{"compound": "4H-silicon carbide", "space_group": "P6_3mc", "system": "Mg_Si–P_Si pair, 4H polytype, charge 0, spin 1/2, on the quasi-cubic site of Si and the quasi-cubic site of Si, about C1 symmetry, nucleus: C with 3 Si at 1.85 to 1.87 Å and 1 Mg at 2.19 Å, with the most spin", "method": "r2SCAN on HSE06 geometries", "remark": "in a test radical the isotropic part was over 25% off the all-electron value", "isotropic ¹³C hyperfine coupling constant [MHz]": 79.0, "anisotropic ¹³C HFC A_aniso (A∥ = A_iso + 2A_aniso) [MHz]": 49.4}